Computed values

Compound  Space group  Case  Functional  Remark  Result
α-alumina  -  Hᵢ-C(O) complex, total spin moment of 1 μB in the -2 charge state and 0 μB in the -3 charge state  DD-r²SCAN  one charge is never the lowest (negative U); the pair isn't bound at some charges  mass-weighted lattice relaxation ΔQ between the -2 and -3 charge states 2.80 amu^½ Å; largest atomic displacement between the -2 and -3 charge states 0.32 Å
diamond (carbon)  -  Vac(C)-Al(C) complex, total spin moment of 0 μB in the +1 charge state and 1 μB in the 0 charge state  DFT-HSE06  -  mass-weighted lattice relaxation ΔQ between the +1 and 0 charge states 0.46 amu^½ Å; largest atomic displacement between the +1 and 0 charge states 0.06 Å
4H-silicon carbide  P6₃mc  Hᵢ-Vac(C) complex, C site with quasi-cubic stacking, spin magnetic moments of 1 μB in the +2 charge state and 0 μB in the +1 charge state, with the +2 state in a metastable atomic configuration  DFT-HSE06  one charge is never the lowest (negative U)  mass-weighted lattice relaxation ΔQ between the +2 and +1 charge states 2.00 amu^½ Å; largest atomic displacement between the +2 and +1 charge states 0.31 Å
baddeleyite-type hafnium oxide  -  Sn(Hf)-C(O) complex, oxygen site having 4 hafnium neighbours, mean distance 2.20 Å, excess of spin-up over spin-down worth 1 μB at charge -1 and 0 μB at charge -2  DFT-r2SCAN  one charge is never the lowest (negative U)  mass-weighted lattice relaxation ΔQ between the -1 and -2 charge states 2.38 amu^½ Å; largest atomic displacement between the -1 and -2 charge states 0.10 Å
O vacancy near the interface of Al₂O₃/SiO₂ on the (001) surface of Si  -  0.9 Å deep in a-SiO₂ on the lower Si(001) face, interface 4, 2 Si neighbours  DFT-HSE06  one site in one model; one charge is only metastable; includes a wider rearrangement of the stack; this method missed its lab check; includes rebonding  1D configuration coordinate offset ΔQ, charge states +2/0 21.9 amu^½ Å
diamond cubic silicon  Fd3̄m  Te(Si)-Sb(Si) complex, total spin moment of 0 μB in the +1 charge state and 1 μB in the 0 charge state  DFT-r2SCAN  it has rearranged away from the named sites; depends on the cell's size  mass-weighted lattice relaxation ΔQ between the +1 and 0 charge states 0.76 amu^½ Å; largest atomic displacement between the +1 and 0 charge states 0.05 Å
diamond-cubic germanium  Fd3̄m  point defect Pd(Ge), total spin moment of 1 μB in the -1 charge state and 0 μB in the -2 charge state  DFT-r2SCAN  the spin is unsure; one charge would lose its carrier to a band  mass-weighted lattice relaxation ΔQ between the -1 and -2 charge states 1.98 amu^½ Å; largest atomic displacement between the -1 and -2 charge states 0.07 Å
α-gallium nitride  -  Mn(Ga)-Ca(Ga) complex, total spin moment of 3 μB in the 0 charge state and 4 μB in the -1 charge state  DFT-r2SCAN  -  mass-weighted lattice relaxation ΔQ between the 0 and -1 charge states 1.19 amu^½ Å; largest atomic displacement between the 0 and -1 charge states 0.13 Å
beta-Ga2O3  C2/m  Li on Ga's site next to interstitial H, on the Ga site with 4 O neighbours at a mean 1.84 Å, net spin 1 μB at charge +2 and 2 μB at charge +1  DFT-r2SCAN  the same atoms are lower as another defect; one charge would lose its carrier to a band  mass-weighted lattice relaxation ΔQ between the +2 and +1 charge states 3.76 amu^½ Å; largest atomic displacement between the +2 and +1 charge states 0.54 Å
Si2N2O  Cmc21  Sb on Si's site, net spin 1 μB at charge 0 and 0 μB at charge -1  DFT-r2SCAN  -  mass-weighted lattice relaxation ΔQ between the 0 and -1 charge states 3.34 amu^½ Å; largest atomic displacement between the 0 and -1 charge states 0.33 Å
monoclinic zirconia  -  point defect Cᵢ, total spin moment of 0 μB in the +2 charge state and 1 μB in the +1 charge state  DFT-r2SCAN  one charge is never the lowest (negative U)  mass-weighted lattice relaxation ΔQ between the +2 and +1 charge states 2.16 amu^½ Å; largest atomic displacement between the +2 and +1 charge states 0.17 Å
beta-silicon nitride  P6₃/m  Hᵢ-O(N) complex, nitrogen site having 3 silicon neighbours, mean distance 1.74 Å, excess of spin-up over spin-down worth 0 μB at charge -2 and 1 μB at charge -3, charge -2 relaxed to a metastable form  DFT-r2SCAN  it has rearranged away from the named sites; one charge is never the lowest (negative U); the pair isn't bound at some charges  mass-weighted lattice relaxation ΔQ between the -2 and -3 charge states 2.38 amu^½ Å; largest atomic displacement between the -2 and -3 charge states 0.24 Å
Ga vacancy near the interface of Si₃N₄ on the polar faces of Al₀.₂₅Ga₀.₇₅N  -  site 3.2 Å inside Al₀.₂₅Ga₀.₇₅N from interface 1, where the metal face (0001) of Al₀.₂₅Ga₀.₇₅N meets Si₃N₄, with 4 N nearest neighbours  DFT-HSE06  one site in one model; the defect moves or rebonds away from this site; this method missed its lab check; includes rebonding  1D configuration coordinate offset ΔQ, charge states +3/0 12.4 amu^½ Å
interstitial O near the interface of amorphous Al2O3 on amorphous In3GaZn2O8  -  3.6 Å into the amorphous Al2O3 from interface 1, bonded to 1 Al + 1 In + 1 O at charge +1, bonded to 3 Al at charge -2  DFT-HSE06  one site in one model; this method missed its lab check; includes rebonding  1D configuration coordinate offset ΔQ, charge states 0/-2 16.4 amu^½ Å
interstitial C near the interface of amorphous Al2O3 on amorphous InGaZn4O7  -  2.0 Å into the amorphous Al2O3 from interface 2, bonded to 1 Al + 2 O at charge +2, bonded to 2 Al + 1 O at charge 0  DFT-HSE06  one site in one model; one charge is only metastable; includes a wider rearrangement of the stack; not converged with the cell's size; this method missed its lab check; includes rebonding  1D configuration coordinate offset ΔQ, charge states +2/+1 17.9 amu^½ Å
hafnium on the silicon site near the interface of o-Hf₀.₅Zr₀.₅O₂(100) on a-SiO₂  -  distance to interface 2 = 2.1 Å, in a-SiO₂, O coordination number 4  DFT-HSE06  one site in one model; a metastable level; includes a wider rearrangement of the stack; involves a charge at which the stack's own anions bond to each other; not converged with the cell's size; its depth differs with its charge; this method missed its lab check; includes rebonding  1D configuration coordinate offset ΔQ, charge states +2/+1 33.7 amu^½ Å
α-quartz silica  -  C(O)-As(Si) complex, total spin moment of 1 μB in the 0 charge state and 0 μB in the -1 charge state  DD-r²SCAN  it has rearranged away from the named sites  mass-weighted lattice relaxation ΔQ between the 0 and -1 charge states 2.55 amu^½ Å; largest atomic displacement between the 0 and -1 charge states 0.17 Å
wurtzite zinc oxide  P6₃mc  point defect Ir(Zn), total spin moment of 0 μB in the +3 charge state and 1 μB in the +2 charge state  HISS  -  mass-weighted lattice relaxation ΔQ between the +3 and +2 charge states 3.17 amu^½ Å; largest atomic displacement between the +3 and +2 charge states 0.20 Å
rutile titanium dioxide  -  point defect Mo(Ti), total spin moment of 1 μB in the +1 charge state and 2 μB in the 0 charge state  DD-r²SCAN  depends on the cell's size  mass-weighted lattice relaxation ΔQ between the +1 and 0 charge states 2.96 amu^½ Å; largest atomic displacement between the +1 and 0 charge states 0.14 Å
InGaZnO4  P2/m  Al on Ga's site next to a vacancy of Zn, with its cations ordered, net spin 1 μB at charge -1 and 0 μB at charge -2  DD-r²SCAN  one charge is never the lowest (negative U)  mass-weighted lattice relaxation ΔQ between the -1 and -2 charge states 4.03 amu^½ Å; largest atomic displacement between the -1 and -2 charge states 0.27 Å
interstitial O near the interface of SiO2 on 4H-SiC(11-20)  -  0.8 Å into the amorphous SiO2 from interface 1, bonded to 2 Si at charge 0, bonded to 2 Si at charge -2  DFT-HSE06  one site in one model; includes a wider rearrangement of the stack; the defect moves or rebonds away from this site; not converged with the cell's size; its depth differs with its charge; this method missed its lab check; includes rebonding  1D configuration coordinate offset ΔQ, charge states 0/-2 19.6 amu^½ Å
2H-aluminum nitride  -  Hᵢ-Be(Al) complex, total spin moment of 1 μB in the -1 charge state and 0 μB in the -2 charge state  DD-r²SCAN  one charge is never the lowest (negative U); the pair isn't bound at some charges  mass-weighted lattice relaxation ΔQ between the -1 and -2 charge states 1.51 amu^½ Å; largest atomic displacement between the -1 and -2 charge states 0.33 Å
O-vacancy defect near the SiO₂/Si₀.₅Ge₀.₅(001) interface, Si₀.₅Ge₀.₅ strain-free  -  distance to interface 1 = 3.1 Å, in a-SiO₂, Si coordination number 2  DFT-HSE06  one site in one model; one charge is only metastable; not converged with the cell's size; this method missed its lab check  1D configuration coordinate offset ΔQ, charge states +2/+1 4.4 amu^½ Å
O interstitial near the interfaces of a ZrO₂/SiO₂/Si(001) gate stack  -  2.4 Å into the amorphous SiO2 from interface 3, the second interface of SiO2 with ZrO2, bonded to 2 Si at charge 0, bonded to 2 Si at charge -2  DFT-HSE06  one site in one model; one charge is only metastable; the defect moves or rebonds away from this site; not converged with the cell's size; this method missed its lab check; includes rebonding  1D configuration coordinate offset ΔQ, charge states -1/-2 14.5 amu^½ Å
rutile tin dioxide  P4₂/mnm  point defect S(O), total magnetic moment 0 μB for q = +2 and 1 μB for q = +1, metastable configuration at q = +2  DFT-HSE06  one charge is never the lowest (negative U)  mass-weighted lattice relaxation ΔQ between the +2 and +1 charge states 7.17 amu^½ Å; largest atomic displacement between the +2 and +1 charge states 0.74 Å
hexagonal La2O3  P-3m1  Si on La's site, net spin 1 μB at charge 0 and 0 μB at charge -1, in a metastable form at charge 0  HISS  one charge is never the lowest (negative U)  mass-weighted lattice relaxation ΔQ between the 0 and -1 charge states 3.03 amu^½ Å; largest atomic displacement between the 0 and -1 charge states 0.30 Å
HZO  Pc  point defect Sb(Hf), total magnetic moment 1 μB for q = -2 and 0 μB for q = -3, metastable configuration at q = -2  DD-r²SCAN  one charge is never the lowest (negative U); the same atoms are lower as another defect  mass-weighted lattice relaxation ΔQ between the -2 and -3 charge states 4.66 amu^½ Å; largest atomic displacement between the -2 and -3 charge states 0.43 Å
interstitial-type O defect near the boundary of non-crystalline ZrO₂ on non-crystalline SiO₂  -  0.4 Å from interface 1 on the a-ZrO₂ side, q = +2: 1 O + 1 Zr neighbours, q = -2: 1 Si + 1 Zr neighbours  DFT-HSE06  one site in one model; the glass itself may hold the carrier; includes a wider rearrangement of the stack; not converged with the cell's size; this method missed its lab check; includes rebonding  1D configuration coordinate offset ΔQ, charge states +2/+1 8.4 amu^½ Å
tetragonal SrTiO3  I4/mcm  Ir on Ti's site, net spin 3 μB at charge +2 and 2 μB at charge +1  HISS  depends on the cell's size; may include a distortion of the host itself  mass-weighted lattice relaxation ΔQ between the +2 and +1 charge states 1.60 amu^½ Å; largest atomic displacement between the +2 and +1 charge states 0.08 Å
O interstitial in the interfacial region of Al₂O₃ on Ga-terminated (001) GaAs  -  8.1 Å into the GaAs from interface 2, the lower cation-terminated (001) face of GaAs against Al2O3, bonded to 1 As + 1 Ga at charge 0, bonded to 4 Ga at charge -2  DFT-HSE06  one site in one model; this method missed its lab check; includes rebonding  1D configuration coordinate offset ΔQ, charge states 0/-2 13.2 amu^½ Å
hafnon (hafnium silicate)  -  point defect Sb(Hf), total spin moment of 1 μB in the 0 charge state and 0 μB in the -1 charge state  HISS  one charge is never the lowest (negative U)  mass-weighted lattice relaxation ΔQ between the 0 and -1 charge states 1.84 amu^½ Å; largest atomic displacement between the 0 and -1 charge states 0.11 Å
cubic cadmium telluride  -  point defect Vac(Cd), total spin moment of 1 μB in the -1 charge state and 0 μB in the -2 charge state  HISS  one charge is never the lowest (negative U)  mass-weighted lattice relaxation ΔQ between the -1 and -2 charge states 7.59 amu^½ Å; largest atomic displacement between the -1 and -2 charge states 0.44 Å